r²SCAN gives the Ag-Ni-Cu-Al compound Ag₂NiCuAl₆ in Amm2 a calculated density of 5.575 g/cm3, a mean nearest-neighbour distance of 2.611 angstrom, a lattice parameter a of 4.680 angstrom, a unit cell dimension b of 4.700 angstrom, a cell parameter along the c axis of 13.54 angstrom and a mean distance d_avg of the 14 nearest atoms from the Ag site of 2.893 angstrom. r²SCAN predicts that the W-Ti-Pt compound WTiPt₂ in Cmmm has a calculated density of 16.96 g/cm3, a mean nearest-neighbour distance of 2.745 angstrom, a lattice parameter a of 5.490 angstrom, a unit cell dimension b of 8.059 angstrom, a cell parameter along the c axis of 2.753 angstrom and a mean distance d_avg of the 12 nearest atoms from the Ti site of 2.783 angstrom. PBEsol predicts that scheelite-type PbWO4 in I41/a has a calculated density of 8.501 g/cm3, a mean nearest-neighbour distance of 1.925 angstrom, a lattice parameter a of 5.457 angstrom, a cell parameter along the c axis of 11.94 angstrom and a mean distance d_avg of the 8 nearest atoms from the Pb site of 2.609 angstrom. Experiment gives it a density of 8.3 g/cm³ (scheelite, single crystal) and a = 5.445, c = 12.05 Å (scheelite). r²SCAN gives Pb₆SSe₃Te₂ in P3m1 a calculated density of 7.971 g/cm3, a mean nearest-neighbour distance of 3.095 angstrom, a lattice parameter a of 4.428 angstrom, a cell parameter along the c axis of 21.68 angstrom and a d_avg (Pb site to first-shell neighbours) of 3.109 angstrom. r²SCAN gives the Co-Ag-Sn-Bi compound Co₃Ag₆Sn₂Bi in P3m1 a calculated density of 9.885 g/cm3, a mean nearest-neighbour distance of 2.696 angstrom, a lattice parameter a of 4.524 angstrom, a cell parameter along the c axis of 12.04 angstrom and a d_avg (Co site to first-shell neighbours) of 2.895 angstrom. r²SCAN gives the gallium indium nitride GaIn₃N₄ in Imm2 a calculated density of 6.973 g/cm3, a mean nearest-neighbour distance of 2.069 angstrom, a lattice parameter a of 3.635 angstrom, a unit cell dimension b of 9.690 angstrom, a cell parameter along the c axis of 6.359 angstrom and a mean distance d_avg of the 5 nearest atoms from the In site of 2.252 angstrom. r²SCAN+D3(BJ) predicts that V3SeS in Cmcm has a calculated density of 5.684 g/cm3, a mean nearest-neighbour distance of 2.418 angstrom, a lattice parameter a of 4.387 angstrom, a unit cell dimension b of 15.98 angstrom, a cell parameter along the c axis of 4.398 angstrom and a d_avg (V site to first-shell neighbours) of 2.563 angstrom. PBEsol gives FeNbBC in P4/nmm a calculated density of 7.344 g/cm3, a mean nearest-neighbour distance of 1.823 angstrom, a lattice parameter a of 3.226 angstrom, a cell parameter along the c axis of 7.457 angstrom and a mean distance d_avg of the 5 nearest atoms from the Nb site of 2.278 angstrom.